Crystal	Symmetry	Theory	Calculated E_gap [eV]
ordered K1.5Na0.5PaSe3	C2/m	HSE06	2.10
BaCe2K3O6	C2/m	r2SCAN+U	0.00